DFT results

intermetallic Ti3Ru4In in R-3m / r2SCAN / occupation n_5p per In atom 2.3 / band center ε_5p − E_F of occupied In states -3.21 eV
intermetallic BaAg2Al in R-3m / r2SCAN / occupation n_5p per Ba atom 6.0 / band center ε_5p − E_F of occupied Ba states -14.15 eV / occupation n_4d per Ag atom 9.8 / band center ε_4d − E_F of occupied Ag states -5.20 eV / occupation n_3p per Al atom 3.0 / band center ε_3p − E_F of occupied Al states -2.07 eV